compound; space group; case; theory; remark; result
trigonal Ni9Fe2Mn; P-3m1, No. 164; +3% biaxial strain in the (0001) plane; DFT (PBE); -; "density of states within about 0.4 eV of the Fermi level 0.855 states/eV per atom; spin polarisation near the Fermi level -45.93 %; largest spin moment on one atom 3.415 μB; energy relative to the unstrained cell 22.58 meV/atom; mean in-plane stress, positive in tension 9.969 GPa"
CdHgZn3S5; R3m; -0.8% biaxial strain in the (0001) plane; PET-OMat-S (machine-learned potential); -; volume 22 Å³ per atom
RuPd2NiGe4; Pm; -; DFT (PBE); -; volume 16 Å³ per atom
monoclinic Mo2NbW; C2/m, No. 12; -; DFT (PBE); -; theoretical band gap 0.0 eV
cubic AuFe3; Pm-3m, No. 221; -; r2SCAN meta-GGA; -; volume 14 Å³ per atom
orthorhombic ZrWNb2Se8; Imm2, No. 44; -; PBE+D3(BJ); -; volume 22 Å³ per atom
monoclinic Ru3WO8; P2/m, No. 10; +1.5% biaxial strain in the (001) plane; r2SCAN meta-GGA; doubtful: the average over energy may be far from the value at the Fermi level itself, and can even change the other way; density of states within about 0.4 eV of the Fermi level 0.522 states/eV per atom
tetragonal CuAgYBaO5; P4mm, No. 99; +1% biaxial strain in the (001) plane, other dimensions held; PET-OMat-S (machine-learned potential); -; "energy relative to the unstrained cell 2.786 meV/atom; mean in-plane stress, positive in tension 3.121 GPa"
orthorhombic GeSiO4; Cmmm, No. 65; -; r2SCAN meta-GGA; -; theoretical band gap 4.0 eV
PtSSe; -; ultrathin sheet, +1.6% biaxial strain in its plane; rev-vdW-DF2; doubtful; electron affinity 4.3 eV
WS2; -; ultrathin sheet, +2% biaxial strain in its plane; DFT (PBE); -; ionization energy 5.6 eV
trigonal Cd2STe; P3m1, No. 156; +0.75% biaxial strain in the (0001) plane; DFT (PBEsol); without LO-TO splitting; highest zone-center phonon 258 cm⁻¹